DFT results

Within PET-MAD-S 1.6 (machine-learned potential), ordered Sn₀.₅Ge₀.₅ (space group P6₃/mmc, no. 194) (at p = 6 GPa) is found to have an enthalpy relative to the Pmma structure of 110.1 meV/atom.